Computed values

crystal & system & method & remark & s-channel spin population in the atom's projector augmented-wave sphere [electrons] & p-projected spin density integrated over the atomic PAW sphere [electrons] & d component of the site-projected spin magnetisation (PAW sphere) [electrons] \\
\hline
reduced-density amorphous InGaZnO$_4$ (ρ = 5.24 g cm⁻³) & Ga atom (neighbours O at 1.81, 1.87 and 1.87 Å; nearest metal Ga at 2.92 Å; 2.26 Å from the defect) with the most spin in its sphere at an O vacancy holding one H (charge 0; as H on metal; the missing O was bonded to 2 Ga and 1 Zn; nearest metals Ga at 1.7 Å, Zn at 2.0 Å, Ga at 2.3 Å, Zn at 3.0 Å and Zn at 3.4 Å) & HSE06 on r²SCAN geometries & a learned potential made the glass; it may ionize in a larger cell; this form is never the stable one in HSE06 & 0.053 & 0.075 & 0.014 \\